Simulation summary

We ran r2SCAN on an O atom (bonded to 3 In; 2.74 Å from the defect) at an O vacancy with one H 3.4 Å away (charge -1; as H on metal; the missing O was bonded to 3 In and 1 Ga; the metals nearest to the vacant site are In at 1.5 Å, In at 2.0 Å, Ga at 2.2 Å, In at 3.3 Å and Ga at 3.6 Å) in non-crystalline In-Ga oxide of metal composition In:Ga = 1:1 (remark: such values missed their lab check; a learned potential made the glass; metals trap two of the electrons, and in HSE06 such forms are almost never as stable as charge +1) and found that its quadrupole coupling C_Q of ¹⁷O is 4.96 MHz and its field-gradient asymmetry η is 0.17.
When the band of the Si-O stretch of OH bonded to Hf and Si (2 modes per cell) at the reacting site after the step O-H* + HfCl4 → O-HfCl3* + HCl on 4H-SiC(0001) passivated with one OH group per surface silicon (computational cell 1.0 nm² in area) is calculated with r2SCAN+rVV10 (remark: an idealized termination; the product may have lower forms), the harmonic wavenumber of the band's lowest mode is 760 cm-1, the harmonic wavenumber of the band's highest mode is 784 cm-1, the harmonic wavenumber (as seen by a field normal to the surface) is 781 cm-1 and the harmonic wavenumber (as seen by a field parallel to the surface) is 764 cm-1.
When an In atom (bonded to 5 O; to 6 O without the defect; 3.41 Å from the defect) at an O vacancy holding one H (charge -1; as H on metal; the missing O was bonded to 1 In and 2 Ga; nearest metals Ga at 1.7 Å, Ga at 2.1 Å, Ga at 2.5 Å, In at 3.2 Å and In at 3.4 Å) in amorphous InGaZnO_x (In/Ga/Zn molar ratio 1/2/1) is calculated with r2SCAN (remark: such values missed their lab check, which had only other elements; a learned potential made the glass; metals trap two of the electrons, and in HSE06 such forms are almost never as stable as charge +1; includes a lasting rearrangement of the glass), the quadrupole coupling C_Q of ¹¹⁵In is 255 MHz and the field-gradient asymmetry η is 0.53.
We ran HSE06 on r2SCAN geometries on an In atom (bonded to 5 O and 1 H; to 6 O without the defect; 2.02 Å from the defect) at an O vacancy with one H 3.6 Å away (charge -1; as H on metal; the missing O was bonded to 2 In and 1 Ga; the metals nearest to the vacant site are Zn at 1.5 Å, In at 1.9 Å, Zn at 2.1 Å, Zn at 2.6 Å and Ga at 3.0 Å) in InGaZnO4 quenched into the amorphous state at 270 K ps⁻¹ (remark: such values missed their lab check, which had only other elements; a learned potential made the glass; metals trap two of the electrons, and in HSE06 such forms are almost never as stable as charge +1; includes a lasting rearrangement of the glass) and found that its quadrupole coupling C_Q of ¹¹⁵In is 202 MHz.
When the aqueous cleavage of the Si-N bond of Si(NH2)3-N(SiH3)2 (a cluster model of silicon nitride) by OH⁻ with N(CH3)4⁺ (3 further explicit waters, etchant at 1 mol/L, its parts already together, associative path) is calculated with PBE0-D3(BJ)/SMD//B3LYP-D4 (remark: this method missed its lab check; no saddle was found, so a constrained structure stands in for it), the Gibbs energy of the second transition state relative to the separated reactants (Si-N breaks, 25 °C) is 48.2 kJ/mol.
We ran r2SCAN+rVV10 on a gain peak (mostly the O-H stretch of hydrogen-bonded OH bonded to Si) in the infrared difference spectrum (after less before, reacting groups only, field normal to the surface, 20 cm-1 line width) of the step Hf-O-H* + TiCl4 → Hf-O-TiCl3* + HCl (earlier: HfCl4 binds at O-H and loses Cl as HCl, then H2O replaces the grafted group's Cl with OH, releasing HCl (three times)) on α-cristobalite SiO2(101) surface with 4.9 single silanol groups per nm² (computational cell 1.6 nm² in area) (remark: such values missed their lab check in r2SCAN+rVV10; the product may have lower forms) and found that its harmonic wavenumber is 3528 cm-1.
When a surface O atom (bonded to H and Ga, and to Ga of the adsorbate; donating an H bond to O; 0.5 Å below the adsorbate-free surface's top heavy atom; one of 2 alike) beside the adsorbed product of the step O-H* + O-GaMe2* → (O)2GaMe* + CH4 (earlier: GaMe3 binds at O-H and loses Me as CH4) on hydroxyl-terminated beta-Ga2O3 (010) surface carrying 5.8 OH/nm² at terminal sites and 5.8 OH/nm² at bridging sites (adsorbate coverage of 0.73 per nm²) is calculated with PBEsol ΔSCF on r2SCAN+rVV10 geometries (remark: its lab check passed, but had no case like this; the product may have lower forms), the core-level O 1s binding energy (from the vacuum level of the adsorbate-free surface, calibrated to one measured line) is 536.37 eV and the core-level O 1s binding-energy shift (relative to the substrate's own line) is 0.60 eV.
When an O vacancy with added 2 F near the interface of SiO2 on the polar faces of 4H-SiC (3.1 Å into the amorphous SiO2 from interface 1, the Si face, (0001), of 4H-SiC against SiO2) is calculated with r2SCAN (remark: one site in one model; its depth differs with its charge; not checked against measurements), the binding energy (positive if bound) relative to 2 free F atoms (charge 0 before and after) is 11.63 eV, the binding energy (positive if bound) relative to 2 free F atoms (Fermi level at the VBM of 4H-SiC) is 11.30 eV, the binding energy (positive if bound) relative to 2 free F atoms (Fermi level at mid-gap of 4H-SiC) is 11.63 eV and the binding energy (positive if bound) relative to 2 free F atoms (Fermi level at the CBM of 4H-SiC) is 11.63 eV.
We ran LAK on r2SCAN geometries on an O atom (bonded to 2 Ga and 1 Zn at 1.83 to 1.94 Å) in amorphous Ga-Zn oxide (Ga:Zn = 5:1) (defect-free, quenched sample 4) (remark: such values missed their lab check; a learned potential made the glass) and found that its quadrupole coupling C_Q of ¹⁷O is 4.41 MHz.
We ran rev-vdW-DF2 on Ru(CO)5/RuAl(100) (Al-terminated, Al precoverage 14.9 nm⁻²) (slab area 1.61 × 10⁻¹⁴ cm² per cell) (remark: an adsorbed state may be short-lived; the layer is metastable) and found that its shortest bond from adsorbate Ru to surface Al is 2.51 Å, its shortest bond from adsorbate C to surface Al is 2.04 Å, its shortest bond from adsorbate O to surface Al is 1.83 Å, its longest Ru-C bond length within the adsorbate is 2.30 Å and its longest C-O bond length within the adsorbate is 1.50 Å.
When the reaction Ru(cod)(CO)3* → Ru(cod)(CO)2* + CO* on Ru(0001) precovered with 1.3 cod per nm² (1.59 nm² cell, cod: 1,5-cyclooctadiene) is calculated with harmonic transition-state theory on RPBE//rev-vdW-DF2 (remark: an adsorbed state may be short-lived; no saddle, as the path falls straight to the products; may be too fast, as any rise to the separated fragments isn't counted), the log10 of the forward rate constant in s⁻¹ (200 °C) is 13.0, the log10 of the forward rate constant in s⁻¹ (300 °C) is 13.1 and the log10 of the forward rate constant in s⁻¹ (400 °C) is 13.1.
We ran LDA on r2SCAN+rVV10 geometries on an isolated slab with 5 metal-atom layers built from bulk antipolar Pbca HfO2 in the (211) orientation (hkl in the 10.0 × 5.2 × 5.0 Å cell setting, NH-for-O substitution at 4 per 89 Å² on each face) (remark: not checked against measurements; sensitive to the arrangement of H) and found that its magnitude of the difference between its faces' vacuum levels is 0.00 eV.
We ran PBEsol on diffusion of the pair of substitutional As and a vacancy on Si sites along the Σ3 (112)[1-10] symmetric tilt grain boundary in diamond-cubic Si (with charge 0) (remark: not checked against measurements) and found that its segregation energy from the same defect in bulk Si (negative if bound) is -0.66 eV.
We ran PBEsol on polar orthorhombic (Pca21) Hf0.5Zr0.5O2 with Y on 12.5% of the cation sites and compensating vacancies on 3.12% of the O sites (clamped to the polar phase's (001) plane at +2% biaxial strain, in its own lowest orientation, one quasi-random Hf14Zr14Y4O62 cell) (remark: not checked against measurements) and found that its energy relative to the polar Pca21 film is -15.1 meV per formula unit.
When a nearest-neighbor Zn_Ga–Zn_Ga pair in GaN (charge 0, spin 1, about Cs symmetry, nucleus: N with 3 Ga at 1.92 to 1.94 Å and 1 Zn at 2.02 Å, 3.21 Å from the atom with the most spin, mean of 2 alike) is calculated with PBEsol on HSE06 geometries (remark: probably depends on the cell's size; the sign means little, as η is near 1), the quadrupole coupling eQVzz/h of ¹⁴N is 0.23 MHz.
When Ca on Al's site next to Hf on Al's site in alpha-Al2O3 in R-3c (charge +1, spin 1/2, about C1 symmetry, nucleus: Ca with 6 O at 2.06 to 2.41 Å, part of the defect, 4.07 Å from the atom with the most spin) is calculated with PBEsol on HSE06 geometries, the quadrupole coupling eQVzz/h of ⁴³Ca is -5.56 MHz and the net spin on the atom (in its Voronoi cell) is 0.018 electrons.
When an In atom (bonded to 6 O; 3.71 Å from the defect) at an O vacancy (charge +2; the missing O was bonded to 3 In and 1 Ga; nearest metals In at 2.2 Å, Ga at 2.2 Å, In at 2.3 Å, In at 2.5 Å and In at 3.3 Å) in amorphous In-Ga oxide (In:Ga = 3:1) is calculated with r2SCAN (remark: such values missed their lab check, which had only other elements; a learned potential made the glass; the structure isn't a minimum in HSE06), the quadrupole coupling C_Q of ¹¹⁵In is 188 MHz and the field-gradient asymmetry η is 0.71.
We ran r2SCAN on HSE06 geometries on a nearest-neighbor F_O–Al_Sn pair in rutile SnO2 (charge +1, spin 1/2, about Cs symmetry, nucleus: Sn with 6 O at 2.02 to 2.24 Å, 2.24 Å from the atom with the most spin) (remark: the isotropic part lacks core polarization) and found that its isotropic ¹¹⁹Sn hyperfine coupling a is 93.0 MHz and its axial ¹¹⁹Sn hyperfine coupling b (A∥ = a + 2b) is 4.53 MHz.
When Ge on Al's site next to a vacancy of N in wurtzite AlN in P63mc (charge +1, spin 1/2, about Cs symmetry, nucleus: Al with 3 N at 1.86 to 1.89 Å, 3.11 Å from the atom with the most spin, mean of 2 alike) is calculated with PBEsol on HSE06 geometries (remark: the isotropic part lacks core polarization), the isotropic ²⁷Al hyperfine coupling a is 113 MHz and the axial ²⁷Al hyperfine coupling b (A∥ = a + 2b) is 9.29 MHz.
When interstitial oxygen close to the interface of o-Hf0.5Zr0.5O2(100) with amorphous SiO2 (within amorphous SiO2, 1.0 Å off interface 2, attached to 1 O in charge state q = +2, to 1 Hf and 1 Si in charge state q = -2) is calculated with TASK (remark: one site in one model; a metastable level in HSE06; includes a wider rearrangement of the stack; the defect moves or rebonds away from this site; its depth differs with its charge; the same calculation in HSE06 missed its lab check), the transition level above valence band of orthorhombic Hf0.5Zr0.5O2 (+2/+1) is 2.82 eV, the transition level above valence band of orthorhombic Hf0.5Zr0.5O2 (0/-1) is 2.68 eV and the transition level above valence band of orthorhombic Hf0.5Zr0.5O2 (-1/-2) is 0.72 eV.
We ran r2SCAN+rVV10 on a surface Co atom (bonded to 9 Co, and to O of the adsorbate; 0.1 Å above the adsorbate-free surface's top heavy atom; one of 2 alike) beside intact adsorbed tBuCOOH on bare Co(0001) (coverage 1.19 per nm²) and found that its shortest bond length Co-Co is 2.44 Å, its longest bond length Co-Co is 2.54 Å and its bond length Co-O (to the adsorbate) is 2.17 Å.
When the product-side complex on the gas-phase ligand-exchange pathway from SnH2Cl2 + AlH3 to SnH3Cl + AlH2Cl (multiplicity = 1) is calculated with PW6B95-D3(BJ)//ωB97X-D3(BJ) (remark: not checked against measurements), the enthalpy at 298 K relative to the separated reactants is -138.5 kJ/mol.
We ran r2SCAN+rVV10 on the reaction Si-OH + HBr → Si-Br + H2O of one molecule with one Si-OH bond in OH-containing amorphous SiO2 (OH/Si molar ratio 1/6, cell composition Si36O75H6) (at one 1.61 Å bond selected for a low transition-state energy, attacked Si coordinated by 4 O, leaving O by 1 H and 1 Si, Si–O–H angle 125°) (remark: barely checked against measurements; the glass is a bond-switching model; probably about 0.2 eV too low, to judge by coupled cluster on molecules; the highest of 2 saddles) and found that its transition-state energy (relative to the free gas and the empty glass) is 0.59 eV and its activation barrier (from the molecule's lowest state beside the bond) is 0.78 eV.
When V_Si near the interface of ZrO2/SiO2 on Si(001) (1.7 Å into the silicon beneath its SiO2-covered top (001) surface (interface 1), position bonded to 4 Si) is calculated with HSE06 (remark: one site in one model; this method missed its lab check), the isotropic Si-29 hyperfine coupling of the atom with the most spin (charge state -1) is -448.6 MHz.
When the aqueous cleavage of the Ge-Ge bond of Ge(GeH3)2(OH)-GeH3 (a cluster model of germanium) by NH2O⁻ (3 further explicit waters, etchant at 1 mol/L, associative path) is calculated with B3LYP-D4/C-PCM (remark: this method missed its lab check; ωB97M-V's barriers for Ge and SiGe are far above those from measured etch rates), the Gibbs energy rise at 25 °C (between the two points that set ωB97M-V's barrier) is 84.1 kJ/mol.
We ran r2SCAN+rVV10 on a Si atom (bonded to 4 Ta of the surface) of reacted Si2Cl6 (split into ClSi (on Ta), 5 × Cl (on Ta) and Si (on Ta)) on bare Ta(110) slab (adsorbate coverage of 0.81 per nm²) (remark: other products may be lower) and found that its shortest bond length Si-Ta (to the surface) is 2.44 Å, its longest bond length Si-Ta (to the surface) is 2.77 Å and its height above the adsorbate-free surface's top heavy atom is 1.7 Å.
We ran RPBE//rev-vdW-DF2 on the reaction MoBr4* + SiI3* → MoBr3* + SiBrI3* on Si-terminated hexagonal MoSi2(10-11) (remark: the surface itself rearranges; an adsorbate has partly split; close to its periodic image, so may depend on the cell's size; the path's real top is probably higher; only an estimate, as no saddle converged; further bonds break past the saddle) and found that its activation barrier from the separately adsorbed reactants is 0.80 eV.
We ran HSE06 on Mo on Zr's site in PbZrO3 in Pbam and found that its zero phonon line (hole capture at charge +1) is 2.02 eV, its relaxation energy (hole capture at charge +1) is 1.00 eV, its mean phonon energy (hole capture at charge +1) is 72 meV, its classical barrier to nonradiative capture (hole capture at charge +1) is 0.26 eV, its emission peak if radiative (hole capture at charge +1) is 1.02 eV and its emission width at 300 K (hole capture at charge +1) is 0.67 eV.
We ran DD-RSH-CAM on H_i in trigonal LiNbO3 (remark: a lower state may be missing; not checked against measurements) and found that its transition level below conduction band (+1/0) is 1.05 eV.
We ran ωB97X-D3(BJ) on the gas-phase abstraction CoH(PF3)4 + CH3 → Co(PF3)4 + CH4 and found that its Hirshfeld charge on the Co in the first product is -0.24 e, its C-H distance (new bond in the second product) is 1.10 Å, its C-H Mayer bond order (new bond in the second product) is 1.00 and its Hirshfeld charge on the C in the second product is -0.17 e.
When an In dangling bond (backed by two As and one O) with added H near the interface of Al2O3 on In-terminated InAs(001) (0.5 Å into the InAs from interface 2, the lower cation-terminated (001) face of InAs against Al2O3) is calculated with r2SCAN (remark: one site in one model; a nearby site is lower; a lower state of another sort isn't counted; a lower structure may be missing; not checked against measurements), the binding energy (positive if bound) relative to a free H atom (Fermi level at the VBM of InAs) is 1.66 eV, the binding energy (positive if bound) relative to a free H atom (Fermi level at mid-gap of InAs) is 1.66 eV and the binding energy (positive if bound) relative to a free H atom (Fermi level at the CBM of InAs) is 1.66 eV.
We ran harmonic transition-state theory on optB88-vdW//rev-vdW-DF2 on NbBr5* ⟶ NbBr4* + Br* on a 6.5 nm⁻² Br-precovered, Si-terminated NbSi2(10-12) surface (slab area 1.53 × 10⁻¹⁴ cm² per cell) (remark: the same calculation in rev-vdW-DF2 missed its lab check on clean surfaces' barriers; the surface itself rearranges; the barrier may be far too high, as the top wasn't joined to the reactant; no saddle, as the path falls straight to the products; may be too fast, as any rise to the separated fragments isn't counted) and found that its log10 of the forward rate constant in s⁻¹ (200 °C) is 7.6, its log10 of the forward rate constant in s⁻¹ (300 °C) is 8.5 and its log10 of the forward rate constant in s⁻¹ (400 °C) is 9.1.